1. Rh$_3$Ge$_2$Se$_2$ [R$\bar{3}$m, No. 166]: DFT (PBE) (remark: doubtful: it includes the strain energy of another functional's geometry) heat of formation -0.24 eV atom⁻¹
2. orthorhombic ScLaO$_3$ [Pnma, No. 62]: rev-vdW-DF2 heat of formation -3.79 eV atom⁻¹
3. Pd$_3$Ca$_2$Ba$_2$HgO$_8$ [P4/mmm, No. 123]: MACE-MPA-0 (machine-learned potential) heat of formation -1.70 eV atom⁻¹
4. CdSnO2 [P4mm]: rev-vdW-DF2 heat of formation -1.12 eV atom⁻¹